First-principles data

Within PET-OMAD-S (machine-learned potential), silver incorporated on the rhodium sublattice in RhCo3Si4 (space group R3) (biaxial ε∥ = +1.6% in (0001) ({111} in cubic indices), 1/4 substitution) is found to have a substitution energy of 2.99 eV. The (11-20) surface of MoP (space group P-6m2) (8.1 Å film) was studied in PBE, where its surface energy equals 2.42 J/m2. Within MACE-MPA-0 (machine-learned potential), a neutral hafnium antisite on the silicon site (site 2 of 2) in ZrSnHf2Si4O16 (space group Immm) (24-atom supercell, referenced to the pure elements) is found to have a defect formation energy of -2.25 eV. The (1 1 0) surface of beta1-NiZn (9.6-Å-thick slab) was studied in PBE, where its work function equals 4.45 eV.